Simulation summary

ordered Mg0.5Zn0.5CuO2 (C2) by LDA (remark: doubtful: it includes the strain energy of another functional's geometry) -> energy relative to the Pmm2 order with 100% unlike pairs 35.77 meV/atom